Relaxed structures from a DFT study of an O vacancy near the interface of amorphous Al2O3 on ZnO(11-20)

They can include metastable forms and reference structures, such as a clean host or a free molecule. Learned potentials proposed many of the starting structures, and made any amorphous part.

A periodic cell (Al100O277Zn128), relaxed in HSE06:
505
Lattice="11.2082 10.4233 0 -11.2082 10.4233 0 0 0 24.4161" pbc="T T T"
Zn -3.673 13.129 0.272
Zn 7.529 13.133 0.252
O -7.263 7.173 0.501
O 3.946 7.172 0.502
O -1.537 1.75 0.579
Zn 3.847 5.166 0.613
O 7.553 10.049 0.582
O -3.657 10.05 0.587
Zn -1.662 10.214 0.582
Zn 9.548 10.213 0.579
O -1.55 12.176 0.579
Zn 3.837 15.59 0.608
O -3.65 4.607 0.728
O 1.868 4.642 0.743
O 1.86 15.065 0.745
Zn 1.858 2.636 0.78
O -1.737 7.295 0.821
Zn -3.582 7.931 0.805
Zn 1.995 7.926 0.77
Zn 7.623 7.928 0.807
O -9.208 9.828 0.817
O 2 9.824 0.82
O -7.427 12.519 0.833
O 3.777 12.517 0.83
Zn 1.854 13.057 0.778
O -3.646 15.01 0.788
O -1.739 17.721 0.817
Zn 1.994 18.354 0.769
Zn -1.892 5.256 0.915
Zn -7.462 10.507 0.915
Zn 3.745 10.505 0.916
Zn -1.896 15.684 0.909
O -4.494 12.508 2.229
O 6.711 12.507 2.207
Zn -0.861 2.534 2.258
O 4.73 4.658 2.293
Zn -4.572 5.213 2.269
Zn -6.383 7.819 2.257
Zn 4.829 7.816 2.255
O -6.343 9.81 2.333
O -0.83 9.787 2.338
O 4.867 9.807 2.331
O 10.381 9.787 2.335
Zn -4.486 10.556 2.302
Zn 6.725 10.552 2.298
Zn -0.868 12.961 2.255
O 4.721 15.083 2.289
Zn -4.564 15.628 2.324
O 1.044 1.989 2.388
O -0.798 4.538 2.365
O -4.526 7.218 2.352
O 1.123 7.193 2.428
O 6.684 7.209 2.355
Zn -0.733 7.829 2.419
Zn -10.175 10.418 2.357
Zn 1.031 10.417 2.357
O 1.035 12.41 2.383
Zn -6.335 13.113 2.393
Zn 4.87 13.112 2.391
O -0.811 14.963 2.371
O 1.121 17.618 2.424
Zn -0.737 18.253 2.417
Zn 1.045 5.236 2.47
Zn 1.028 15.664 2.466
O -1.732 1.967 3.931
O -3.62 4.605 3.929
O -7.301 7.219 3.909
O 3.915 7.215 3.909
O -3.602 9.814 3.912
O 7.609 9.787 3.9
O -1.732 12.402 3.93
O 3.897 12.4 3.949
Zn -3.595 13.059 3.881
Zn 7.614 13.054 3.861
Zn 2.029 2.586 3.99
O 2.04 4.57 4.011
Zn -1.745 5.185 3.994
Zn 3.902 5.235 3.978
O -1.72 7.171 3.995
Zn -3.589 7.825 3.97
Zn 2.048 7.844 4.024
Zn 7.615 7.794 3.98
O -9.182 9.817 3.989
O 2.023 9.818 3.99
Zn -7.304 10.417 3.962
Zn -1.731 10.421 3.962
Zn 3.903 10.409 3.962
Zn 9.476 10.407 3.963
O -7.298 12.407 3.959
Zn 2.017 13.008 3.987
O -3.634 15.033 4.015
O 2 14.992 4.017
Zn -1.755 15.602 4
Zn 3.857 15.662 3.961
O -1.718 17.585 3.989
Zn 2.038 18.267 4.026
Zn -0.779 2.573 5.55
Zn 6.711 10.409 5.541
O 6.711 12.39 5.519
O 1.094 1.958 5.607
O -0.773 4.554 5.588
O 4.87 4.585 5.58
Zn -4.521 5.199 5.557
Zn 1.093 5.189 5.629
O 6.715 7.132 5.612
O -4.506 7.178 5.594
O 1.101 7.172 5.624
Zn -6.367 7.812 5.555
Zn -0.774 7.8 5.604
Zn 4.855 7.78 5.557
O -6.356 9.792 5.564
O -0.789 9.785 5.587
O 4.848 9.763 5.56
O 10.423 9.757 5.581
Zn -10.127 10.4 5.605
Zn -4.487 10.439 5.566
Zn 1.082 10.407 5.607
O -4.473 12.428 5.567
O 1.083 12.389 5.61
Zn -6.356 13.023 5.577
Zn -0.791 12.999 5.556
Zn 4.841 13.016 5.567
O -0.828 14.982 5.628
O 4.812 15 5.558
Zn 1.05 15.603 5.644
O 1.097 17.586 5.625
Zn -0.782 18.192 5.608
Zn -4.429 15.56 5.736
Zn 7.658 12.98 7.144
O -1.68 1.928 7.191
Zn 2.044 2.566 7.225
O -3.565 4.538 7.152
O 2.048 4.548 7.23
Zn -1.692 5.154 7.229
Zn 3.914 5.176 7.199
O -1.692 7.137 7.217
O -7.292 7.163 7.182
O 3.914 7.156 7.182
Zn -3.559 7.775 7.214
Zn 2.046 7.781 7.243
Zn 7.649 7.788 7.215
O -3.559 9.748 7.158
O -9.171 9.758 7.206
O 2.037 9.761 7.207
O 7.649 9.755 7.153
Zn -7.303 10.392 7.179
Zn -1.709 10.399 7.232
Zn 3.912 10.375 7.178
Zn 9.52 10.37 7.229
O -7.291 12.375 7.183
O -1.724 12.388 7.193
O 3.918 12.361 7.179
Zn 2.047 12.987 7.223
Zn -3.551 13.162 7.159
O 2.029 14.967 7.229
Zn -1.871 15.522 7.229
Zn 3.892 15.605 7.194
O -1.713 17.514 7.214
Zn 2.042 18.2 7.242
Zn -4.38 15.506 8.578
Zn -0.734 2.518 8.814
O -0.747 4.499 8.838
Zn -4.497 5.154 8.765
O 6.744 7.076 8.832
Zn 4.883 7.742 8.796
Zn -6.345 7.776 8.8
Zn -0.739 7.757 8.818
O -0.759 9.738 8.843
O 4.866 9.724 8.772
O -6.34 9.753 8.773
Zn -10.106 10.367 8.832
Zn -4.465 10.375 8.786
Zn 1.104 10.375 8.832
Zn 6.735 10.351 8.796
O 6.751 12.333 8.783
O -4.436 12.364 8.755
Zn -0.742 12.947 8.809
Zn -6.31 12.987 8.776
Zn 4.886 12.978 8.78
O -0.793 14.93 8.8
O -6.297 14.971 8.787
O 4.839 14.96 8.807
Zn -0.747 18.146 8.807
O -0.756 20.13 8.843
O 1.147 1.929 8.867
Zn 1.119 5.135 8.87
O -4.479 7.132 8.856
O 1.13 7.122 8.874
O 1.139 12.36 8.864
Zn 1.083 15.55 8.858
O 1.128 17.538 8.871
O -3.541 4.485 10.328
O -3.55 14.916 10.266
O -1.622 1.819 10.441
Zn 3.954 5.13 10.411
O -7.252 7.117 10.425
O -1.65 7.072 10.422
O 3.965 7.113 10.423
Zn 7.688 7.684 10.448
O -9.159 9.71 10.406
O -3.516 9.689 10.362
O 2.048 9.708 10.405
O 7.692 9.656 10.359
Zn -7.304 10.371 10.372
Zn 3.906 10.361 10.368
O -1.62 12.257 10.443
O -7.212 12.36 10.395
O 3.985 12.35 10.399
Zn -3.479 12.933 10.371
Zn 7.728 12.928 10.377
Zn 3.905 15.559 10.432
O -1.648 17.485 10.424
Zn 2.122 2.536 10.484
O 2.072 4.532 10.482
Zn -1.667 5.077 10.492
Zn -3.515 7.72 10.465
Zn 2.097 7.741 10.466
Zn 9.568 10.242 10.546
Zn 2.114 12.959 10.485
O 2.03 14.954 10.482
Zn -1.671 15.492 10.482
Zn 2.086 18.167 10.463
Zn -1.637 10.259 10.553
O -6.283 9.727 11.929
O 4.927 9.725 11.929
Zn -0.578 2.362 12.015
Zn -4.404 5.076 12.008
O 6.797 12.25 12.043
O -4.409 12.255 12.037
Zn -0.574 12.789 12.018
Zn -4.4 15.499 11.959
O 1.308 1.787 12.143
O -0.675 4.343 12.074
Zn -0.742 7.607 12.083
Zn -6.334 7.732 12.065
Zn 4.877 7.732 12.066
Zn -10.008 10.235 12.15
Zn -4.395 10.223 12.069
Zn 1.202 10.232 12.149
Zn 6.817 10.215 12.06
O 1.308 12.206 12.146
Zn -6.318 12.91 12.074
Zn 4.887 12.909 12.072
O -0.682 14.769 12.067
O -6.303 14.932 12.082
O 4.895 14.934 12.086
Zn -0.746 18.032 12.081
Zn 1.17 5.082 12.21
O -4.475 7.061 12.239
O 1.224 7.147 12.236
O 6.735 7.058 12.231
O -0.686 9.591 12.208
Zn 1.157 15.512 12.222
O 1.221 17.576 12.236
O -0.688 20.016 12.208
O -3.189 4.119 13.124
O -3.19 14.545 13.091
O -1.983 6.499 13.202
O -3.136 9.25 13.184
O 8.07 9.251 13.186
O -8.542 9.402 13.216
O 2.668 9.399 13.215
O -1.984 16.926 13.203
O 2.472 4.167 13.389
O 3.754 6.773 13.405
O -7.48 12.022 13.376
O -1.905 11.951 13.415
O 3.728 12.02 13.378
O 9.304 11.951 13.419
Al -3.445 12.871 13.424
Al 7.761 12.864 13.431
O 2.466 14.59 13.392
O 3.75 17.198 13.404
Al -7.056 10.316 13.508
Al 4.153 10.315 13.508
Al -1.54 4.814 13.642
Al 4.01 5.017 13.586
Al -3.348 7.551 13.581
Al 7.856 7.55 13.577
Al 2.29 7.747 13.584
Al -1.548 15.239 13.63
Al 4.002 15.442 13.595
Al 2.287 18.174 13.582
Al 2.18 2.396 13.754
Al 2.178 12.814 13.756
Al -1.622 9.935 13.904
Al 9.585 9.937 13.904
O 0.209 5.542 14.349
O 0.21 15.966 14.339
O 0.57 2.87 14.358
O 0.567 13.293 14.357
O -5.678 9.987 14.467
O 5.526 9.981 14.472
O -0.119 0.26 14.611
O -0.12 10.683 14.611
Al -0.817 1.946 14.845
O -1.275 8.333 14.834
O -4.418 12.428 14.815
Al -0.82 12.368 14.841
O 6.788 12.422 14.821
O -1.275 18.759 14.832
O -6.295 14.636 14.851
O 4.916 14.635 14.852
O -1.69 3.703 15.076
O 1.354 8.116 15.087
O -1.701 14.128 15.062
Al -0.073 17.487 15.144
O 1.352 18.538 15.085
Al -0.069 7.064 15.151
Al 1.277 4.344 15.295
O -3.688 7.318 15.33
O 7.516 7.318 15.327
Al 1.28 14.768 15.287
Al -4.422 10.696 15.384
Al 6.784 10.691 15.386
O -2.66 10.385 15.515
O 8.546 10.383 15.516
O 2.736 5.547 15.704
Al -10.229 9.852 15.708
Al 0.978 9.854 15.709
O -8.798 10.791 15.729
O 2.408 10.795 15.728
O 2.742 15.971 15.697
O 2.509 2.986 15.773
O 2.509 13.41 15.773
Al -5.062 13.641 15.947
Al 6.148 13.639 15.951
Al 3.775 4.151 16.251
O -4.353 4.852 16.256
O -6.232 7.701 16.333
O 4.973 7.702 16.334
Al -2.238 7.806 16.273
Al 3.777 14.573 16.252
O -4.354 15.277 16.252
Al -2.24 18.23 16.268
Al -4.899 6.526 16.428
Al 6.307 6.526 16.426
O -1.078 1.824 16.606
O -0.914 6.658 16.64
O -1.082 12.255 16.601
O -0.917 17.08 16.634
Al -1.239 3.58 16.778
Al -1.243 14.012 16.765
O 0.355 4.374 16.868
Al -8.055 11.932 16.856
Al 3.152 11.933 16.857
O -6.566 13.108 16.927
O 4.642 13.109 16.93
O 0.352 14.803 16.855
Al 3.436 6.738 16.979
Al 3.439 17.162 16.976
O -4.874 10.497 17.067
O 6.333 10.496 17.07
Al -1.76 10.62 17.079
Al 9.447 10.614 17.08
O -0.128 9.74 17.207
O -0.127 20.159 17.206
O -3.949 13.168 17.351
O 7.263 13.168 17.354
O 4.532 5.365 17.471
O 4.531 15.787 17.473
Al -6.188 9.126 17.615
Al 5.018 9.126 17.615
O 1.721 6.817 17.723
O -2.509 8.792 17.681
O 8.697 8.79 17.679
O 1.725 17.238 17.719
O -7.274 10.494 17.844
O 3.93 10.493 17.843
Al -3.794 4.567 17.913
Al -3.797 14.991 17.91
Al 0.178 5.912 17.977
O -4.012 6.576 18.002
Al 0.179 16.335 17.969
O -4.015 16.998 18.001
O -2.026 4.428 18.14
O -2.029 14.85 18.133
Al -4.186 11.682 18.224
Al 7.023 11.681 18.226
O -7.348 7.902 18.396
O 3.857 7.903 18.397
O -9.056 12.036 18.442
O 2.152 12.039 18.444
O -2.533 11.165 18.615
O 8.676 11.161 18.617
O 2.767 4.163 18.889
Al -3.629 8.083 18.866
Al 7.577 8.082 18.865
Al -0.118 9.042 18.858
O 2.769 14.587 18.896
Al -0.112 19.466 18.857
Al 4.493 4.491 19.034
Al 4.496 14.913 19.035
Al 1.32 3.058 19.119
O -0.524 7.319 19.124
Al 2.342 7.663 19.138
O -5.075 9.097 19.134
O 6.132 9.095 19.135
Al 1.319 13.484 19.123
O -0.519 17.742 19.118
Al 2.344 18.082 19.136
Al -8.378 10.567 19.184
Al 2.828 10.568 19.184
O -4.959 14.592 19.228
O 6.252 14.592 19.231
O -9.582 9.254 19.296
O 1.622 9.257 19.296
O -0.344 2.394 19.368
O 0.375 4.757 19.397
O -0.344 12.815 19.373
O 0.371 15.177 19.384
Al -1.246 3.954 19.732
Al -1.248 14.376 19.724
O -4.92 11.896 19.912
O 6.288 11.895 19.914
Al -1.529 11.694 20.081
Al 9.682 11.693 20.08
O -0.827 9.959 20.197
O 10.386 9.959 20.195
O -2.567 2.781 20.303
O -2.569 13.207 20.302
Al -5.486 10.254 20.432
Al 5.72 10.253 20.432
O 2.176 6.653 20.483
O -3.062 7.73 20.491
O 8.149 7.729 20.489
Al -4.243 13.556 20.504
Al 6.968 13.555 20.507
O 2.177 17.073 20.482
Al -1.413 6.964 20.637
O -7.29 10.311 20.642
O 3.916 10.31 20.642
Al -1.41 17.388 20.629
Al 2.327 4.818 20.675
Al 2.338 15.24 20.681
O 4.19 4.738 20.78
O 4.196 15.16 20.783
O 1.759 3.057 20.889
O -1.741 5.236 20.892
O 1.756 13.484 20.893
O -1.739 15.66 20.884
O -4.331 4.372 21.799
O -0.182 7.626 21.765
O 6.634 9.649 21.822
O -4.573 9.652 21.823
O -4.333 14.798 21.794
O -0.181 18.045 21.761
O -1.069 1.19 21.967
Al -0.335 9.95 21.955
O -9.822 10.591 22.023
O 1.381 10.591 22.023
O -1.078 11.612 21.97
Al -0.33 20.375 21.953
Al 5.286 5.078 22.096
O -5.749 6.836 22.141
O 5.457 6.837 22.139
Al 1.602 7.11 22.133
Al -4.11 7.783 22.102
Al 7.096 7.782 22.101
Al 5.29 15.5 22.101
Al 1.604 17.534 22.132
Al 1.652 1.969 22.207
Al 1.646 12.392 22.208
Al -8.063 10.117 22.322
Al 3.141 10.117 22.322
O 1.836 5.293 22.367
O 1.843 15.718 22.371
Al -2.557 4.945 22.485
O -8.269 8.281 22.517
O 2.936 8.281 22.52
Al -2.558 15.37 22.471
O -7.899 12 22.71
O 3.303 11.999 22.71
O -2.735 6.786 22.772
O -2.741 17.204 22.772
O -2.413 3.317 23.111
O -2.417 13.752 23.118
Al -1.083 2.278 23.369
Al -6.629 7.926 23.393
Al 4.577 7.926 23.393
O -1.045 9.231 23.428
Al -1.092 12.704 23.368
O -1.044 19.654 23.423
O 0.682 2.741 23.505
Al -0.985 7.371 23.537
O 0.675 13.161 23.505
O -6.573 14.591 23.495
O 4.632 14.59 23.495
Al -0.985 17.794 23.533
O -0.894 5.335 23.585
O -6.69 9.812 23.561
O 4.516 9.812 23.561
Al -4.847 10.161 23.594
Al 6.359 10.159 23.592
O -5.08 11.995 23.637
O 6.124 11.994 23.628
O -0.893 15.763 23.582
Al -6.648 12.817 23.664
Al 4.556 12.814 23.662
Al 0.855 5.132 23.776
O 6.388 8.249 23.788
O -4.818 8.251 23.788
Al 0.854 15.56 23.776
O 0.878 7.014 23.905
O 0.88 17.441 23.903
